| crystal | method | remark | result |
|---|---|---|---|
| amorphous Ti85Hf15 oxide | r2SCAN+rVV10 | a learned potential made the glass | harmonic heat capacity at 100 K 0.198 J/g·K; harmonic heat capacity at 150 K 0.321 J/g·K; harmonic heat capacity at 200 K 0.419 J/g·K; harmonic heat capacity at 250 K 0.493 J/g·K; harmonic heat capacity at room temperature 0.548 J/g·K; harmonic heat capacity at 400 K 0.619 J/g·K |
| melt-quenched amorphous 51SnO2·29GeO2·20WO3 | r2SCAN+rVV10 | a learned potential made the glass | harmonic heat capacity at 100 K 0.163 J/g·K; harmonic heat capacity at 150 K 0.239 J/g·K; harmonic heat capacity at 200 K 0.298 J/g·K; harmonic heat capacity at 250 K 0.343 J/g·K; harmonic heat capacity at room temperature 0.378 J/g·K; harmonic heat capacity at 400 K 0.425 J/g·K |
| a-Fe66B34 | r2SCAN meta-GGA | a learned potential made the glass | harmonic heat capacity at 100 K 0.221 J/g·K; harmonic heat capacity at 150 K 0.334 J/g·K; harmonic heat capacity at 200 K 0.411 J/g·K; harmonic heat capacity at 250 K 0.463 J/g·K; harmonic heat capacity at room temperature 0.499 J/g·K; harmonic heat capacity at 400 K 0.542 J/g·K |
| melt-quenched amorphous 75.8ZrO2·20.5Ta2O5·3.7Nb2O5 | r2SCAN+rVV10 | a learned potential made the glass | harmonic heat capacity at 100 K 0.154 J/g·K; harmonic heat capacity at 150 K 0.236 J/g·K; harmonic heat capacity at 200 K 0.300 J/g·K; harmonic heat capacity at 250 K 0.347 J/g·K; harmonic heat capacity at room temperature 0.382 J/g·K; harmonic heat capacity at 400 K 0.428 J/g·K |
| melt-quenched amorphous 48.1Al2O3·51.9HfO2 | r2SCAN+rVV10 | a learned potential made the glass | harmonic heat capacity at 500 K 0.533 J/g·K; harmonic heat capacity at 600 K 0.558 J/g·K |
| melt-quenched amorphous 81.7SiO2·9.5P2O5·8.9B2O3 | r2SCAN+rVV10 | a learned potential made the glass; the cells have voids | harmonic heat capacity at 500 K 0.990 J/g·K; harmonic heat capacity at 600 K 1.06 J/g·K |
| melt-quenched amorphous Sb56Te44 | r2SCAN+rVV10 | a learned potential made the glass | harmonic heat capacity at 100 K 0.170 J/g·K; harmonic heat capacity at 150 K 0.185 J/g·K; harmonic heat capacity at 200 K 0.192 J/g·K; harmonic heat capacity at 250 K 0.195 J/g·K; harmonic heat capacity at room temperature 0.197 J/g·K; harmonic heat capacity at 400 K 0.198 J/g·K |
| a-Co72Cr5B12P11 | r2SCAN meta-GGA | a learned potential made the glass | harmonic heat capacity at 500 K 0.477 J/g·K; harmonic heat capacity at 600 K 0.484 J/g·K |